* gas-phase dissociation YCl3(NCMe)⁻ (rearranged) → YCl2(NCMe)⁻ (rearranged) + Cl, NCMe: acetonitrile: ωB97M-V//ωB97X-D3(BJ) (remark: not checked against measurements) reaction energy for dissociation at 0 K 3.12 eV
* CO loss from the weakly bound gas-phase complex SnH<sub>2</sub>(CO)⁻ to give SnH<sub>2</sub>⁻: ωB97M-V//ωB97X-D3(BJ) (remark: not checked against measurements) reaction energy for dissociation at 0 K 0.07 eV
* gas-phase dissociation Ge(OH)(iPr-amd)⁻ (rearranged) → Ge(OH) + iPr-amd⁻, iPr-amd: N,N'-diisopropylacetamidinato: ωB97M-V//ωB97X-D3(BJ) (remark: not checked against measurements; the ion is at best metastable; a dipole-bound anion wouldn't show in this basis) reaction energy for dissociation at 0 K 1.77 eV
* gas-phase dissociation PtHMe(cod)⁺ → PtMe(cod)⁺ + H, cod: 1,5-cyclooctadiene: ωB97M-V//ωB97X-D3(BJ) (remark: not checked against measurements) reaction energy for dissociation at 0 K 1.63 eV
* gas-phase dissociation MnCp(CO)(NCMe)⁺ → Mn(CO)(NCMe) + Cp⁺, NCMe: acetonitrile: ωB97M-V//ωB97X-D3(BJ) (remark: not checked against measurements; a ground state's spin is unsure; spin-contaminated) reaction energy for dissociation at 0 K 6.27 eV
* gas-phase dissociation RuH(hfac)(CO)2⁺ → RuH(hfac)(CO)⁺ + CO, hfac: hexafluoroacetylacetonato: ωB97M-V//ωB97X-D3(BJ) (remark: not checked against measurements; far from the other functionals) reaction energy for dissociation at 0 K 1.72 eV
* gas-phase dissociation NbF5(py)⁻ → NbF4(py)⁻ + F, py: pyridine: ωB97M-V//ωB97X-D3(BJ) (remark: not checked against measurements) reaction energy for dissociation at 0 K 5.51 eV
* gas-phase dissociation W(CO)4(NMe3)⁺ (rearranged) → W(CO)4⁺ + NMe3: ωB97M-V//ωB97X-D3(BJ) (remark: not checked against measurements; far from the other functionals) reaction energy for dissociation at 0 K 2.76 eV
* the gas-phase dissociation Pt(vtms)(CO)2⁻ → Pt(CO)2⁻ + SiMe3(vinyl), vtms: vinyltrimethylsilane: ωB97M-V//ωB97X-D3(BJ) (remark: not checked against measurements) reaction energy for dissociation at 0 K 0.93 eV
* gas-phase dissociation VCl3(NHtBu)⁺ → VCl3 + NHtBu⁺ (rearranged): ωB97M-V//ωB97X-D3(BJ) (remark: not checked against measurements; the double hybrid and the other functionals disagree; the ion is at best metastable) reaction energy for dissociation at 0 K -0.92 eV
* gas-phase dissociation Hf(NHMe)(NMe2)3⁻ → Hf(NHMe)(NMe2)2 + NMe2⁻: ωB97M-V//ωB97X-D3(BJ) (remark: not checked against measurements; the ion is at best metastable) reaction energy for dissociation at 0 K 2.91 eV
* the gas-phase dissociation Te(tBu)Cl⁺ → TeCl⁺ + tBu: ωB97M-V//ωB97X-D3(BJ) (remark: not checked against measurements) reaction energy for dissociation at 0 K 2.95 eV
* gas-phase dissociation Sc(OH)(OiPr)2⁻ → Sc(OiPr)2 + OH⁻: ωB97M-V//ωB97X-D3(BJ) (remark: not checked against measurements) reaction energy for dissociation at 0 K 3.90 eV
* gas-phase dissociation V(NtBu)Cl3⁻ → V(NtBu)Cl2⁻ + Cl: ωB97M-V//ωB97X-D3(BJ) (remark: not checked against measurements; the double hybrid and the other functionals disagree) reaction energy for dissociation at 0 K 3.92 eV
* the gas-phase dissociation CoFCl(tmeda)⁻ (in loosely held pieces) → CoFCl⁻ + tmeda, tmeda: tetramethylethylenediamine: ωB97M-V//ωB97X-D3(BJ) (remark: not checked against measurements) reaction energy for dissociation at 0 K 0.32 eV
* gas-phase dissociation GaCl2(hmds)⁻ → GaCl2⁻ + hmds, hmds: bis(trimethylsilyl)amido: ωB97M-V//ωB97X-D3(BJ) (remark: not checked against measurements) reaction energy for dissociation at 0 K 2.27 eV
* the gas-phase dissociation InCl2(iPr-amd)⁺ → InCl(iPr-amd) + Cl⁺, iPr-amd: N,N'-diisopropylacetamidinato: ωB97M-V//ωB97X-D3(BJ) (remark: not checked against measurements) reaction energy for dissociation at 0 K 9.22 eV
* the gas-phase dissociation VEt3(OH)⁻ → VEt2(OH) + C2H5⁻: ωB97M-V//ωB97X-D3(BJ) (remark: not checked against measurements) reaction energy for dissociation at 0 K 3.63 eV
* the gas-phase dissociation Mg(iPr)2⁺ → Mg(iPr) + iPr⁺: ωB97M-V//ωB97X-D3(BJ) (remark: not checked against measurements) reaction energy for dissociation at 0 K 2.22 eV
* the gas-phase dissociation Ni(OH)(dmamp)⁺ → Ni(OH)⁺ + dmamp, dmamp: 1-dimethylamino-2-methyl-2-propoxo: ωB97M-V//ωB97X-D3(BJ) (remark: not checked against measurements) reaction energy for dissociation at 0 K 4.73 eV
* the gas-phase dissociation SnMe(NMe2)2⁺ → SnMe(NMe2) + NMe2⁺ (rearranged): ωB97M-V//ωB97X-D3(BJ) (remark: not checked against measurements) reaction energy for dissociation at 0 K 0.71 eV
* gas-phase dissociation Pt(OH)(Me-amd)⁻ (rearranged) → Pt(OH)⁻ + Me-amd, Me-amd: N,N'-dimethylacetamidinato: ωB97M-V//ωB97X-D3(BJ) (remark: not checked against measurements) reaction energy for dissociation at 0 K 3.81 eV
* gas-phase dissociation CoCp(C2Me2)⁺ → Co(C2Me2) + Cp⁺, C2Me2: 2-butyne: ωB97M-V//ωB97X-D3(BJ) (remark: not checked against measurements; a ground state's spin is unsure) reaction energy for dissociation at 0 K 5.94 eV
* the gas-phase dissociation SbCl2(OSiMe3)⁺ → SbCl(OSiMe3)⁺ + Cl: ωB97M-V//ωB97X-D3(BJ) (remark: not checked against measurements) reaction energy for dissociation at 0 K 1.78 eV
* gas-phase dissociation TaCl4(hfac)⁻ → TaCl3(hfac) + Cl⁻, hfac: hexafluoroacetylacetonato: ωB97M-V//ωB97X-D3(BJ) (remark: not checked against measurements) reaction energy for dissociation at 0 K 3.12 eV
* gas-phase dissociation Pt(CO)2(NCMe)⁺ (rearranged) → Pt(CO)2⁺ + MeCN, NCMe: acetonitrile: ωB97M-V//ωB97X-D3(BJ) (remark: not checked against measurements) reaction energy for dissociation at 0 K 1.97 eV
* gas-phase dissociation Mn(EtCp)(OH)⁺ → Mn(OH) + EtCp⁺: ωB97M-V//ωB97X-D3(BJ) (remark: not checked against measurements; a ground state's spin is unsure) reaction energy for dissociation at 0 K 3.78 eV
* gas-phase dissociation CoCp(C2Me2)(CO)⁺ → Co(C2Me2)(CO)⁺ + Cp, C2Me2: 2-butyne: ωB97M-V//ωB97X-D3(BJ) (remark: not checked against measurements; the double hybrid and the other functionals disagree) reaction energy for dissociation at 0 K 2.68 eV
* gas-phase dissociation Hf(NHtBu)(OMe)3⁻ → Hf(NHtBu)(OMe)2 + OCH3⁻: ωB97M-V//ωB97X-D3(BJ) (remark: not checked against measurements; the ion is at best metastable) reaction energy for dissociation at 0 K 2.99 eV
* gas-phase dissociation Mg(NEtMe)2⁺ → Mg(NEtMe) + NEtMe⁺ (rearranged): ωB97M-V//ωB97X-D3(BJ) (remark: not checked against measurements) reaction energy for dissociation at 0 K 1.29 eV
* gas-phase elimination of the NC<sub>4</sub>H<sub>8</sub>⁻ anion from BCl<sub>2</sub>(NC<sub>4</sub>H<sub>8</sub>)⁻ to leave BCl<sub>2</sub>, ligand: pyrrolidino: ωB97M-V//ωB97X-D3(BJ) (remark: not checked against measurements; the ion is at best metastable; a dipole-bound anion wouldn't show in this basis) reaction energy for dissociation at 0 K 4.25 eV